Calculated properties

[binary-encounter-Bethe (BEB) theory on Hartree-Fock orbitals with an ωB97M-V threshold] gaseous CuF(hfac), name: fluoro(hexafluoroacetylacetonato)copper (remark: not checked against measurements): σ_max (total electron-impact ionization) = 17.5 Å², position of the maximum in the electron ionisation cross-section = 121 eV
[RPBE-D3//r2SCAN+rVV10] MgCp2 adsorbed on bare wurtzite ZnO(10-10), coverage 0.75 per nm², intact (remark: not checked against measurements; partly dissociated, with a bond stretched by over 18%): adsorption energy, negative when adsorption is favourable = -3.17 eV
[rev-vdW-DF2] clean Ti(0001) single-crystal surface, ordered monolayer of the amine C10H6F17N (R-NH2 → RNH2*, R = 1H,1H,2H,2H-perfluorodecyl), 2.69 molecules per nm², 1 per cell (remark: this kind of calculation missed its lab check; r2SCAN+rVV10's magnetism here may be an artefact; without spin, though the layer may be magnetic): adlayer thickness from the outermost atom of the uncoated surface to that of the adsorbates, disregarding hydrogen = 11.7 angstrom
[DFT-r2SCAN] germanium (space group Fd-3m), Mn substituting for Ge at an undissociated screw dislocation, Burgers vector 1/2⟨110⟩, line along ⟨110⟩, core structure: glide set, reconstructed with a double period, one defect per 16.1 Å of line (remark: this method missed its lab check in Si): defect–dislocation binding energy for q = 0, positive for attraction = 1.02 eV, defect–dislocation binding energy for q = -1, positive for attraction = 1.02 eV
[DD-PBE0 on HSE06 geometries] HfO2 (space group Pca21), F on O's site next to Ti on Hf's site, charge +2, spin 1/2, on the O site with 3 Hf at a mean 2.10 Å, about C1 symmetry, nucleus: O with 3 Hf at 2.01 to 2.20 Å, 4.98 Å from the atom with the most spin (remark: the electron may be partly the host's own): isotropic part of the ¹⁷O hyperfine tensor = -2.81 MHz, electron–nuclear dipolar coupling constant T for ¹⁷O (A∥ = A_iso + 2T) = -2.90 MHz, ¹⁷O quadrupolar coupling constant CQ = 1.75 MHz, local spin population from Voronoi analysis = 0.016 electrons
[HSE06 ΔSCF on r2SCAN+rVV10 geometries] a-Al2O3 functionalized with OH at 7.2 groups/nm², N atom (in a molecule with no bond to the surface; bonded to 2 C and Si; accepting an H bond from O) of intact adsorbed SiH3(NiPr2), coverage 0.90 per nm² (remark: not checked against measurements; one small patch, and a learned potential made the glass; the surface is metastable, as it has a lower form): N 1s binding energy shift relative to N bonded to 2 C and Si in gas-phase SiH3(NiPr2) = 0.04 eV
[PBEsol on r2SCAN+rVV10 geometries] (10-10)-cut slab of B4 (wurtzite, P63mc) ZnO with 6 cationic layers and vacuum on both sides, 2×1 cell, bare, doped with 1 In for Zn and 1 N for O per 34 Å² cell, dopants in the second cation layer (remark: not checked against measurements): solution energy (taking up bixbyite In2O3 and NH3 and giving off wurtzite ZnO and H2O) = 1.693 eV per In, ΔE_vac(doped) − ΔE_vac(undoped) with ΔE_vac taken as dopant-side face minus far face = -0.01 eV
[HSE06-D3(BJ)//r2SCAN+rVV10 with a ωB97M-V cluster correction] (101) surface of α-cristobalite SiO2 with 4.9 Q³ silanols per nm², reaction O-ZnMe* + NH3 → O-Zn(NH2)* + CH4 (co-reactant's ligand exchange; following O-H* + ZnMe2 → O-ZnMe* + CH4; the grafted Zn is bonded to one O of the surface), 1.63 nm² cell (remark: not checked against measurements): adsorption energy E_ads of the reactant (negative = exothermic) = -0.93 eV, energy of reaction ΔEr (reactants and products both separated) = -0.26 eV, energy of reaction with all products still adsorbed, relative to the isolated reactants = -0.35 eV, energy cost of releasing the product molecule from the surface into the gas phase = 0.10 eV
[RPBE] O vacancy near the interface of amorphous SiO2 on monolayer MoS2, 4.5 Å into the amorphous SiO2 from interface 1, total charge 0, reaction: Si-Si + a free H atom → Si• + H-Si, or a bridge of H (remark: one path at one site in one model; may include a change elsewhere in the stack; the start was held apart, and is no minimum; not checked against measurements): EFS − EIS = -0.94 eV
[DFT-r2SCAN] TiSi2 (space group Cmcm), Fe on Ti's site, rich limits set by the pure elements or spontaneous vacancies, ignoring other compounds (remark: not checked against measurements): dissolution energy of Fe from bulk Fe (Ti-rich) = 2.55 eV, dissolution energy of Fe from bulk Fe (Si-rich) = 1.14 eV
[CCSD(T) with measured sublimation enthalpies and rev-vdW-DF2's formation energy of the solid] reaction RuCl2(CO)3(g) + Al(CH3)3(g) → RuAl(s) + 1/2 C2H6(g) + 2 CH3Cl(g) + 3 CO(g): ΔH_rxn(298 K) = 0.03 eV
[DD-RSH-CAM] ordered Hf0.5Zr0.5O2 (space group P21), Zr-site Pt, an ordered alloy (remark: a further charge may be stable): lowest stable defect charge state = -4 e
[TASK on r2SCAN+rVV10 geometries] short-circuited TiN(111)/Hf0.5Zr0.5O2(001)/TiN(111) capacitor with a polar Pca2_1 film and N-terminated electrodes, 8 cation planes thick, ordered alloy, rock-salt TiN strained to fit the film, abrupt single-domain model, polarization counted from cubic fluorite, with 1/2 O added and 1/2 H added for each outermost cation at its top interface, polarized toward the top interface (remark: not checked against measurements; an electrode reconstructed; an electrode reconstructed in the reference capacitor): change in electron barrier height at the top interface relative to the stoichiometric interface = -1.96 eV
[DFT-HSE06] ZB gallium monoarsenide, Pt interstitial, charge +1, spin 1/2, about C1 symmetry, nucleus: As with 4 Ga at 2.46 to 2.54 Å and 1 Pt at 2.62 Å, 4.28 Å from the atom with the most spin: eQV_zz/h at the ⁷⁵As nucleus = 65.3 MHz, η = 0.22, local spin population from Voronoi analysis = 0.040 electrons, spin-up minus spin-down p occupation in the atom's PAW sphere = 0.021 electrons, d-projected spin magnetization within the atom's PAW sphere = 0.001 electrons
[DFT-r2SCAN] elemental silicon (space group Fd-3m), ordered alloy with Se substituting for 1 of 16 Si atoms, neutral Si15Se cell of symmetry R3m, in tension along [111], other stresses relaxed (remark: the cell distorts with no load, and only one orientation of that was followed; a metastable form, as the cell has a lower one with no load): E_strain at tensile strain ε = 15% = 180.6 meV/atom, E_strain at tensile strain ε = 16.3% = 206.3 meV/atom, E_strain at tensile strain ε = 17.5% = 230.9 meV/atom, E_strain at tensile strain ε = 18.1% = 243.1 meV/atom, E_strain at tensile strain ε = 18.8% = 255.3 meV/atom, E_strain at tensile strain ε = 20% = 278.1 meV/atom
[HSE06-D3(BJ) on r2SCAN+rVV10 geometries] one Ne atom on free-standing graphene with a four-atom hole (one C and its three neighbours), in its physisorption well: total magnetic moment = 1 μ_B